DFT-PBEsol run on Cd3Hg3S3Te2Se [P31m] finished: K_0 = 50 GPa
DFT-PBE run on B6N3As2P [P31m, no. 157] finished: K_0 = 191 GPa